Simulation summary

With HSEsol, we obtain for the (001) facet of BaScAuTe3 (space group P2_1/m, No. 11) (9.6 Å thick) an electron affinity of 3.82 eV. Calculations on the (100) surface of inverse trirutile Cr2WO6 (space group P42/mnm) (9.1 Å film) with HSE06 hybrid DFT (remark: not the ground state) yield an electron affinity of 5.38 eV. With r2SCAN meta-GGA, we obtain for the (10-10) facet of Ga6P5As (space group P31m, No. 157) (5.8 Å thick) an electron affinity of 4.51 eV. With HSEsol, we obtain for the (010) surface of K2ThAu2Te4 (space group C2/m) (9.1 Å film) an electron affinity of 3.22 eV. Calculations on the (100) facet of ordered Mg0.4Cd0.6S (space group I-4m2, No. 119) (8.2 Å thick) with HSE06 hybrid DFT yield an electron affinity of 3.58 eV. Calculations on the (100) facet of Rb2K2OBr2 (space group I4/mmm, No. 139) (10.3 Å thick) with MVS yield an electron affinity of 0.78 eV. With DFT (PBEsol), we obtain for the (010) surface of Mg2ZrO4 (space group C2/m) (6.6 Å film) an electron affinity of 2.10 eV. Calculations on a thin film exposing the (11-20) face of ordered Cs0.8K0.2H (film thickness ~9 Å, plane indexed on the ordered lattice) with r2SCAN meta-GGA yield an electron affinity of 0.44 eV. Calculations on a V_{Cl}× center in a sheet of AlOCl (24-atom supercell) with HLE17 (remark: doubtful) yield an electron affinity of 5.18 eV. With HISS, we obtain for the (100) facet of Ga5P2As2Sb (space group C2, No. 5) (8.9 Å thick) an electron affinity of 3.78 eV. With PBEsol+U, we obtain for the (100) facet of H2MnOCl2 (space group Pnma, No. 62) (4.4 Å thick) an electron affinity of 1.99 eV. With HSE06 hybrid DFT, we obtain for the (110) facet of Ti2Pd2GaBi (space group I-42d, No. 122) (8.6 Å thick) an electron affinity of 3.86 eV. With DFT (PBEsol), we obtain for the (010) surface of SnGe5 (space group P21/m) (6.2 Å film, hydrogen-capped) an electron affinity of 3.52 eV. With HISS, we obtain for a neutral S vacancy in a sheet of Hf2TiS6 (36-atom cell) an electron affinity of 5.05 eV. With HISS, we obtain for a two-dimensional crystal of Sn2ZnO3 (space group Pmmn, No. 59) (2-layer) an electron affinity of 2.68 eV. With DFT (PBEsol), we obtain for the (110) facet of Cs3H2F (space group I4/mmm, No. 139) (6.1 Å thick) an electron affinity of 0.58 eV. Calculations on the (11-20) facet of Na4BaAs2 (space group R-3m, No. 166) (12.5 Å thick) with HSE06 hybrid DFT yield an electron affinity of 2.65 eV. With PBEsol+D3(BJ), we obtain for the (11-20) facet of SrBeAsH (space group P3m1, No. 156) (7.9 Å thick) an electron affinity of 2.88 eV. With rVV10, we obtain for a two-dimensional crystal of TaMoReSe6 (space group Cm, No. 8) (2-layer) (remark: doubtful) an electron affinity of 4.33 eV. With r²SCAN+D3(BJ), we obtain for a two-dimensional crystal of Sb2STe2 (space group Pm, No. 6) (1L) (remark: doubtful) an electron affinity of 4.46 eV. Calculations on a two-dimensional crystal of Al2S2Se (space group C2/m, No. 12) (4-layer) with DFT-LDA yield an electron affinity of 4.03 eV. With PBEsol+SOC, we obtain for the (001) facet of TlAt (space group Fm-3m, No. 225) (3.5 Å thick) an electron affinity of 3.38 eV. Calculations on the (001) facet of ordered Si0.5Sn0.5 (space group Fmmm, No. 69) (d_slab = 16.4 Å, hydrogen termination) with HSE06 hybrid DFT yield an electron affinity of 3.94 eV. Calculations on the (110) surface of Sr3Al2Ge4 (space group C2/m) (3.9 Å film) with optB88-vdW yield an electron affinity of 2.86 eV.